We ran r²SCAN+rVV10 with HSE06 band edges + a hydrogenic model with r²SCAN's band mass on a Sr dopant on an As site (Sr$_\text{As}$) in As$_2$Se$_3$ (C2/m, #12) (on the 4i site with 3 Se neighbours at a mean 2.47 Å, in the growth that favours it most, with chemical potentials relative to the elements of -4.83 eV for Sr and -0.31 eV for As) (remark: not checked against measurements) and found that its formation energy at the VBM for charge state 0 is 1.13 eV.